DFT results

crystal  space group  method  result
ZnMnTe2  R3m  r2SCAN+rVV10  log-log slope of magnetic moment versus volume 0.18; inverse volume compressibility 46.6 GPa
ScRh3As2  C2/m  r²SCAN  average Bader volume of Sc 11.5 Å³; average Bader volume of Rh 17.2 Å³; average Bader volume of As 16.5 Å³
H6KNa2Rh  #164  r2SCAN shifted to the HSE06 gap  static index of refraction (electronic only) 1.69; electronic part of the relative permittivity (ε_el) 2.86; n(589 nm) 1.74; static electronic birefringence 0.013; birefringence Δn at 589 nm 0.010; V_d 19
Ag2Au4Zn3  #12  r²SCAN  elastic constant C46 16.0 GPa
Bi3GaO11Sb2  #7  r²SCAN  effective mass of holes in the b direction 6.1 m_e; hole effective mass at 3° from the a axis 6.7 m_e; valence-band hole effective mass at an angle of 3° to the reciprocal axis c* 9.3 m_e
AuCaNiSi2  #119  r²SCAN  spectral width of the hyperbolic regime 0.00 eV; interband ε_2 averaged over 800–2500 nm 25
Ca3InPd3  #63  r²SCAN  imaginary part of the dielectric constant due to interband transitions at 3 eV 6.1; imaginary part of the dielectric constant due to interband transitions at 5 eV 4.2
BaGa12Ir6  #166  r²SCAN  C_abs/V of a small sphere in water (400–700 nm) 14 μm²/μm³; C_abs/V of a small sphere in water (700–1350 nm) 7.3 μm²/μm³